DFT results

compound; symmetry; case; method; remark; result; observed
ordered Al0.6In0.4As0.6Sb0.4; Cm; -; LAK; doubtful: it includes the strain energy of another functional's geometry; enthalpy of mixing ΔH_mix from the Cm end members In5As3Sb2 and Al5As3Sb2 12.35 meV/atom; -
Ge5Si; Cm; neutral vacancy on the Ge sublattice (next to 4 Ge), in-plane strain: +1% biaxial, plane: (001), cell size: 30 atoms, μ_Si at the Si-rich limit; DFT-PBEsol; doubtful; formation energy 2.60 eV; -
BaCaZr2O6; Imm2; (100) surface, 8.9 Å film; DFT-PBE; -; electron affinity (EA) 2.32 eV; -
Al2TeSe; -; sheet; DFT-PBEsol; -; electron affinity (EA) 3.78 eV; -
GeSSe; -; P at the S position in a sheet, substituted fraction x = 1/12; DFT-PBEsol; doubtful; ΔE_sub 1.51 eV; -
W2Mo(110) surface; Cmme; film thickness 6.4 Å; DFT-PBE; -; WF 4.29 eV; -
CoNi3Si8; Cmmm; Ru at the Ni position (site 1 of 2), substituted fraction x = 1/6; SevenNet-0 (machine-learned potential); -; ΔE_sub -0.17 eV; -
ScBiO2Te; I4mm; Ge at the Bi position, substituted fraction x = 1/5; PET-OMat-S (machine-learned potential); -; ΔE_sub 0.14 eV; -
PtCuAl3(11-20) surface; P3m1; film thickness 6.4 Å; PET-MAD-S 1.6 (machine-learned potential); -; E_surf 1.41 J/m^2; -
ordered In0.25Ga0.5Al0.25P; Amm2; neutral Al antisite on the In site, 32-atom supercell, elemental reference states; DFT-r2SCAN; -; formation energy -0.98 eV; -
ordered GeS0.5Se0.25Te0.25; Pm; atomically thin sheet, 1-layer-thick film; HSE06@PBE; -; calculated bandgap 0.66 eV; -
ordered Mg0.5Zn0.5O(010) surface; C2/m; film thickness 4.6 Å; DFT (LDA); -; ionisation energy 4.82 eV; -
Ta3ZrNb2Sn2; Pmm2; -; PET-MAD-S 1.6 (machine-learned potential); -; "arithmetic mean of the Voigt and Reuss shear moduli 56.79 GPa; E_VRH 150.0 GPa; highest phonon frequency at q = 0 for the cell used in the calculation 229.5 cm-1; enthalpy of mixing ΔH_mix from the Pmm2 end members Ta3Nb3Sn2 and Ta3Zr3Sn2 10.12 meV/atom"; -
GaAl5Sb3As3; Pm; -; DFT-PBEsol; -; "harmonic mean of the directional hole effective masses 0.154 m0; enthalpy of mixing ΔH_mix from the Pm end members GaAl5Sb6 and GaAl5As6 32.80 meV/atom"; -
Bi3SbSe3Te3; Pm; atomically thin sheet, 2L; PET-MAD-S 1.6+D3(BJ) (machine-learned potential); -; cleaving energy 0.34 J/m^2; -
HfZrN; Cmmm; (100) surface, 3.7 Å film; DFT-r2SCAN; -; calculated bandgap 0.00 eV; -
CdHgAsI(11-20) surface; R3m; film thickness 8.9 Å; vdW-DF-cx; -; electron affinity (EA) 3.50 eV; -
ordered Ga0.25Al0.75P0.25As0.75(11-20) surface; R3m; film thickness 10.0 Å; DFT-r2SCAN; doubtful: it includes the strain energy of another functional's geometry; E_surf 0.85 J/m^2; -
ordered Ge0.2Si0.8; R-3m; -; r²SCANh; -; "calculated largest energy gap near the Fermi level 1.175 eV; calculated energy of the lowest unoccupied state relative to the highest occupied state 1.175 eV"; Ge0.2Si0.8 (alloy, amorphous): optical gap 1.62 eV (film, hydrogenated (a-Si1-xGex:H), glow discharge)
hexagonal Y2O3(0001) surface; P-3m1; film thickness 11.8 Å; DFT-PBE; -; ionisation energy 6.32 eV; -
gamma-CuBr; -; -; PET-OMAD-S+D3(BJ) (machine-learned potential); -; "arithmetic mean of the Voigt and Reuss shear moduli 8.75 GPa; E_VRH 25.04 GPa; single-crystal elastic constant C11 66.65 GPa; single-crystal elastic constant C12 58.34 GPa; single-crystal elastic constant C44 14.33 GPa; Poisson's ratio (Voigt–Reuss–Hill average) 0.432"; C11 43.5 GPa, C12 34.9 GPa, C44 14.7 GPa
RbNaHI; P4mm; -; PBE+D3(BJ); doubtful: it includes the strain energy of another functional's geometry; E_f -0.87 eV atom⁻¹; -
MoAsBr; -; S at the Br position in a sheet, substituted fraction x = 1/12; DFT (LDA); doubtful; "net μ_spin per cell 0.000 μB; maximum local spin moment 0.000 μB"; -
zinc-blende TiC; F-43m; N substituting for C, 1 in 16; DFT-PBEsol; -; "unit-cell edge length a 4.679 angstrom; mean dopant-site bond length (CN = 4) 2.000 angstrom; lattice volume change on a per-atom basis -0.711 %"; -
Si2N2O; -; film with its surfaces parallel to the (010) planes, ca. 8 Å thick, outermost nitrogen exchanged for antimony; DFT-PBEsol; -; ionisation energy 4.18 eV; -
KCrSbAsS7; P1; -; DFT-PBEsol; doubtful: the cell and its end members may not have kept one structure; enthalpy of mixing ΔH_mix from the C2 end members KCrAs2S7 and KCrSb2S7 -13.62 meV/atom; -
AuBr; P42/ncm; atomically thin sheet, 2L; revTPSS; -; electron effective mass 0.78 m0; -
ordered CdTe0.5Se0.5; P-4m2; neutral vacancy on the Cd sublattice, 32-atom supercell, elemental reference states; PBE+D3; doubtful; formation energy 2.58 eV; -
TiNiGe2; Pmn21; (100) surface, 7.7 Å film; PET-OMat-S (machine-learned potential); -; E_surf 1.09 J/m^2; -
Ga2AlN3; Cm; neutral Ga vacancy (site 1 of 4), 24-atom cell, from the pure elements; PBE+D3(BJ); doubtful: it includes the strain energy of another functional's geometry; formation energy 7.43 eV; -
HfNb2TiC4; C2/m; (010) surface, 6.3 Å film; optB88-vdW; -; WF 4.08 eV; -
ordered W0.25Mo0.75Te2; Pm; Se at the Te position (site 1 of 8), substituted fraction x = 1/16; SevenNet-l3i5 (machine-learned potential); doubtful: it includes the strain energy of another functional's geometry; ΔE_sub -0.59 eV; -